DFT results

1. w-AlN, Hf_Al-Hf_Al associate, charge +1, spin 1/2, about Cs symmetry, nucleus: Al with 4 N at 1.86 to 1.90 Å, 3.15 Å from the atom with the most spin, mean of 2 alike: PBEsol on HSE06 geometries (remark: the isotropic part lacks core polarization) isotropic ²⁷Al hyperfine coupling a 19.3 MHz, axial ²⁷Al hyperfine coupling b (A∥ = a + 2b) 0.83 MHz
2. alpha-Al2O3 [R-3c], Ca on Al's site next to Y on Al's site, charge 0, spin 1/2, about C1 symmetry, nucleus: Al with 6 O at 1.85 to 1.98 Å, 1.87 Å from the atom with the most spin: r2SCAN on HSE06 geometries (remark: the isotropic part lacks core polarization) isotropic ²⁷Al hyperfine coupling a -14.7 MHz, axial ²⁷Al hyperfine coupling b (A∥ = a + 2b) 0.65 MHz